Simulation summary

Compound & Symmetry & Case & Method & Remark & Result \\
\hline
a-Si₃N₄ surface at coverages of 4.3 nm⁻² for NH₂ and 4.3 nm⁻² for NH & - & etch step (*N)2(*NH)SiF + HF(g) + H2O(g) → (*N)(*NH)SiF2 + *NH + H2O(g) (HF breaking the Si-N back bond (to *N), with H2O as the proton's relay), central Si with r(Si–F) = 1.61 Å and r(Si–N) = 1.70, 1.78, 1.82 Å before reaction, scissile bond 1.78 Å, A_cell = 1.16 nm² & r²SCAN+rVV10 & one patch of a glass that a learned potential made; one site of one small amorphous model; the surface is metastable, as it has a lower form & highest occupied level of the slab (before the step, relative to vacuum) -4.75 eV; lowest unoccupied level of the slab (before the step, relative to vacuum) -0.89 eV \\
the reactant complex of the gas-phase reaction HfCp2Cl2 + HOSiH2OSiH2OH → Hf(OSiH2OSiH2OH)Cp2Cl + HCl & - & singlet; second reactant: a molecular model of a pair of neighbouring silanols; surface modeled: silica & ωB97M-V//ωB97X-D3(BJ) & not checked against measurements & enthalpy at 298 K relative to the separated reactants -47.6 kJ/mol \\
a-InGaZnO (In:Ga:Zn = 10:1:1) & - & O atom (of a hydroxyl; neighbours In at 2.23 Å (which has 6 O), In at 2.35 Å (6 O), In at 2.41 Å (6 O); H at 0.971 Å; 0.97 Å from the defect) at interstitial H (charge +1; as a hydroxyl; nearest metals In at 2.5 Å, In at 2.6 Å, In at 2.6 Å, In at 2.9 Å and In at 3.1 Å) & LAK on r²SCAN geometries & such values missed their lab check; a learned potential made the glass & quadrupole coupling C_Q of ¹⁷O -6.82 MHz; field-gradient asymmetry η 0.36 \\
a-TiO₂ slab with 4.1 surface OH per nm² & - & MoCl5 adsorbed on a full inhibitor layer of 3-hexyne (bound by hexyne + H* → C6H11*; 2.7 per nm²), less one molecule per cell,, slab cell with a surface area of 1.46 nm² & transition-state theory on optB88-vdW//r²SCAN+rVV10 & not checked against measurements; one patch of a glass that a learned potential made; with estimated vibrations & Arrhenius activation energy of molecular desorption (400 °C) 1.36 eV; log10 of the rate constant of molecular desorption in s⁻¹ (250 °C) 3.9; log10 of the rate constant of molecular desorption in s⁻¹ (400 °C) 6.9; log10 of the rate constant of molecular desorption in s⁻¹ (550 °C) 8.7 \\
Ga–Cl bond scission on electron attachment to gas-phase GaCl giving Ga⁻ and neutral Cl & - & - & r²SCAN-D4//ωB97X-D3(BJ) & not checked against measurements; an atom's spin-orbit lowering may be too small & thermochemical threshold energy at 0 K 4.38 eV \\
aqueous [Ni(NH2OH)3(H2O)3]²⁺ & - & octahedral, triplet, ligand bound by 3 amine N, protonated at O on N ×3; ligand, in any protonation state: hydroxylamine & B3LYP-D4/C-PCM with no outer waters & - & shortest bond length from Ni to the ligand's amine N 2.090 Å; longest bond length from Ni to the ligand's amine N 2.104 Å; shortest bond length from Ni to water 2.126 Å; longest bond length from Ni to water 2.131 Å \\
gaseous RuCp(allyl)(CO) & - & name: (allyl)(carbonyl)(cyclopentadienyl)ruthenium & ωB97X-D3(BJ) & - & shortest Ru-C distance (center to ligand) 1.858 Å; longest Ru-C distance (center to ligand) 2.233 Å; C-Ru-Cp angle 127 degrees; C-Ru-allyl angle 93 degrees; Cp-Ru-allyl angle 140 degrees \\
gallium nitride & - & defect pair of a Mn dopant on a Ga site and a vacant Ga site, spin-polarized, total moment 2 μB at charge state -1 and 3 μB at charge state -2 & DD-r²SCAN & the spin is unsure; may be a broken-symmetry spin state; such values missed their lab check & emission width at 0 K (electron capture at charge -1) 0.42 eV; emission width at 0 K (hole capture at charge -2) 0.38 eV \\
gaseous ZrF4(NHMe2) & - & name: (dimethylamine)tetrafluorozirconium & ωB97M-V without VV10//ωB97X-D3(BJ) & not checked against measurements & mean static electronic polarizability 10.5 Å³ \\
BH₃ adsorbed at the fluorinated (-111) face of monoclinic HfO₂, 18.3 F per square nanometre & - & molecular adsorbate, areal density 0.76 nm⁻² & rev-vdW-DF2//r²SCAN+rVV10 & not checked against measurements; the surface is metastable, as it has a lower form & adsorption energy (against half a free B2H6 molecule) 0.35 eV \\
loss of one O atom from adsorbed HCO to the Al/Ni-terminated NiAl(110) surface, leaving CH* and O* & - & - & harmonic transition-state theory on optB88-vdW//rev-vdW-DF2 & the same calculation in rev-vdW-DF2 missed its lab check on barriers & log10 of the forward rate constant in s⁻¹ (200 °C) 6.8; log10 of the forward rate constant in s⁻¹ (300 °C) 7.8; log10 of the forward rate constant in s⁻¹ (400 °C) 8.6; log10 of the backward rate constant in s⁻¹ (300 °C, per site at unit coverages) -1.8 \\
α-cristobalite SiO2(101) with 4.9 single silanols per nm² & - & band of the O-H stretch of weakly hydrogen-bonded OH bonded to Si (2 modes per cell) at the reacting site before the step O-H* + HfCp(NMe2)3 → O-Hf(C5H5)(NMe2)2* + HNMe2, 1.6 nm² cell & r²SCAN+rVV10 & - & mean length of the stretching bonds 0.968 Å; Cartesian force constant between the bond's two atoms (along the bond) 47.1 eV/Å²; hydrogen-bond length from H to O 2.30 Å \\
second intermediate in the aqueous cleavage of the Si-N bond of Si(NH2)2(OH)-NHSiH3 (a cluster model of silicon nitride) by water (helped by NH4⁺) & - & 3 further explicit waters, etchant at 1 mol/L, associative path; at this point: adduct & ωB97M-V/SMD//B3LYP-D4 & - & Si-N Wiberg bond order (bond to the leaving group) 0.42; intrinsic atomic orbital charge on the central Si 1.78 e; intrinsic atomic orbital charge on the leaving N -0.93 e \\
a-InGaZnO₄ obtained at a quenching rate of 3 K ps⁻¹ & - & O atom (neighbours Zn at 1.97 Å (which has 4 O), In at 2.08 Å (5 O), In at 2.17 Å (6 O)), no defects, quench #1, broadening = 1 eV, energy calibrated to expt. ZnO peak & r²SCAN with a full core hole & such values missed their lab check; a learned potential made the glass & onset of the O K-edge absorption (where the cross-section reaches 0.25 Mb) 530.99 eV; centroid of the O K-edge absorption (over 528 to 548 eV) 538.33 eV; peak energy of the O K-edge absorption (1st of 3 peaks) 534.0 eV; peak energy of the O K-edge absorption (2nd of 3 peaks) 539.0 eV; peak energy of the O K-edge absorption (3rd of 3 peaks) 546.8 eV \\
Heusler ScCu2Ga & Fm-3m & r2SCAN structure & LAK & - & ballistic conductance per area (across the (001) plane) 0.526 ×10¹⁵ S/m²; ballistic conductance per area (across the (110) plane) 0.539 ×10¹⁵ S/m²; ballistic conductance per area (across the (111) plane) 0.570 ×10¹⁵ S/m² \\
amorphous Ga2O3 & - & O atom (of a hydroxyl; neighbours Ga at 1.92 Å (which has 4 O), Ga at 1.93 Å (5 O); H at 0.968 Å; 0.97 Å from the defect) at interstitial H (charge +1; as a hydroxyl; nearest metals Ga at 2.5 Å, Ga at 2.6 Å, Ga at 2.9 Å, Ga at 3.0 Å and Ga at 3.3 Å) & r²SCAN & not checked against measurements; a learned potential made the glass; without the cell's charged background, about 0.2 eV higher per unit of positive charge; with the core hole its sign may differ & initial-state O 1s binding-energy shift (relative to its element's mean in the defect-free film) 1.24 eV; initial-state O 1s binding-energy shift (relative to the same atom without the defect) 1.59 eV \\